DFT results

- hexagonal titanium vanadium indium carbide (TiVInC) in No. 187: r2SCAN meta-GGA cell volume per atom 14.1 Å3/atom
- CsRbLi2S2 in P4mm: DFT (PBEsol) cell volume per atom 24.0 Å3/atom
- tetragonal Rh₂LaAsP in No. 107: SevenNet-0 (machine-learned potential) (remark: doubtful: it relaxed to a cell whose proportions differ from the given one's by over 8%) cell volume per atom 18.3 Å3/atom
- trigonal Sc₃GeS₂ in No. 164: SG4 cell volume per atom 18.1 Å3/atom
- Al5P2As2Sb in R3m, at 6 GPa: MACE-MPA-0 (machine-learned potential) cell volume per atom 21.8 Å3/atom
- rhombohedral Ba₂Pt intermetallic in No. 166: r2SCAN meta-GGA cell volume per atom 46.0 Å3/atom
- tetragonal YHfNi intermetallic in No. 129: PET-OMat-S (machine-learned potential) cell volume per atom 21.7 Å3/atom
- orthorhombic Au₃Cu₅ intermetallic in No. 65: r2SCAN+SOC cell volume per atom 13.8 Å3/atom